Simulation summary

- AgIn5S4Se4 (P-42m), N substituting for Se, 1 in 8: r²SCAN+D3(BJ)-ATM (remark: doubtful: it includes the strain energy of another functional's geometry) energy of substitution 3.11 eV
- NaLiCa$_2$In$_2$F$_{12}$ (P3): HSE06 computed band-gap energy 6.74 eV
- CuInS$_2$ (010) surface (Pna2$_1$), thickness t = 15.5 Å: r2SCAN valence band maximum below the vacuum level 5.16 eV; vs observed: CuInS2 (I-42d): ionisation energy = 5.05 eV
- CrNbCN (11$\bar{2}$0) surface (R3m), thickness t = 9.2 Å: HSE12s (remark: doubtful: it includes the strain energy of another functional's geometry) surface formation energy 4.01 J m⁻²
- NbSi$_4$C$_5$ (P3m1), $\mathrm{Li_{i}}$[0] center, supercell size: 70 atoms: TPSS mean density of states in a window of roughly ±0.4 eV centred on E$_F$ 0.203 states/eV per atom
- Ga$_3$BNP$_3$ (Cm): PBEsol bulk elastic modulus 118 GPa
- Fe$_2$Ga$_2$S$_5$ (P$\bar{3}$m1), 2D sheet, 2 monolayers: r²SCAN+rVV10 (remark: not the ground state) valence band maximum below the vacuum level 4.34 eV
- Ti$_2$MoMn$_3$, (110)-cut slab, ≈8-Å-thick layer: r2SCAN (remark: doubtful) mean density of states in a window of roughly ±0.2 eV centred on E$_F$ 0.807 states/eV per atom, spin polarization P close to the Fermi level -31.87 %, largest atomic spin magnetic moment 3.111 μB
- CsBiSTe (11$\bar{2}$0) surface (R3m), thickness t = 6.5 Å: r²SCAN+D4 valence band maximum below the vacuum level 4.84 eV
- Sr$_3$LaPd$_4$ (P4/mmm): r2SCAN unit-cell parameter a 3.710 Å, length of lattice vector c 14.78 Å
- Cd$_7$S$_5$Se$_2$ (I$\bar{4}$m2), $\mathrm{Vac_{Cd}}$[0] center (site 1 of 4), supercell size: 28 atoms: PBEsol (remark: doubtful: the moment doesn't fit the electron count, so bands are partly filled on this k-mesh) net magnetic moment of the simulation cell (spin only) 0.593 μB, largest atomic spin magnetic moment 0.123 μB
- Co$_7$Cu$_3$ (P3m1), $\mathrm{Ni_{Co}}$ center (site 7 of 7), 14.3% Ni-doped: HISS (remark: doubtful: the cell isn't fully relaxed) mean density of states in a window of roughly ±0.4 eV centred on E$_F$ 0.312 states/eV per atom, spin polarization P close to the Fermi level -28.17 %, net magnetic moment of the simulation cell (spin only) 11.96 μB, largest atomic spin magnetic moment 2.136 μB
- La4Br5Cl (C2/m), (010) surface, 4.0 Å film: r2SCAN valence band maximum below the vacuum level 2.55 eV
- PaCl$_4$ (001) surface (I4$_1$/amd), thickness t = 7.5 Å: HISS computed band-gap energy 3.56 eV
- KInW2O8 (P-3m1), neutral O vacancy (3-fold site), 36-atom cell, from the pure elements: r2SCAN E$_{form}$ 4.69 eV
- Ba$_4$SrGaAl$_5$ (P$\bar{6}$m2), $\mathrm{Vac_{Al}}$[0] center (3-fold site), 33-atom supercell, referenced to the pure elements: PBEsol E$_{form}$ 1.07 eV